{"compound": "MnP-type PtSi", "method": "DFT (r2SCAN)", "v_F (rms) [10⁵ m/s]": 7.84}
{"compound": "trigonal NaLiCdSe2", "space_group": "#156", "method": "DFT (r2SCAN)", "E_f [eV/atom]": -1.15}
{"compound": "rhombohedral Th2CN", "space_group": "#166", "method": "phonons alone in PBEsol, at 300 K", "300 K mean free path of conduction electrons [nm]": 5.6}
{"compound": "cubic LuNi2Al", "space_group": "#225", "method": "PBEsol, at 300 K with vibrations", "atomic volume at 300 K with phonon contributions (PBEsol) [A^3/atom]": 14.64}
{"compound": "alpha-Pt2Si", "method": "DFT (r2SCAN)", "v_F (rms) [10⁵ m/s]": 11.64}
{"compound": "tetragonal Hf2PdH2", "space_group": "#139", "method": "DFT (r2SCAN)", "V/N [A^3/atom]": 12.5}
{"compound": "trigonal Rb2GeF6", "space_group": "#164", "method": "r2SCAN+rVV10", "total magnetic moment per atom [μ_B/atom]": 0.00}
{"compound": "trigonal Cs2SnF6", "space_group": "#164", "method": "r2SCAN+rVV10", "E_f [eV/atom]": -3.07}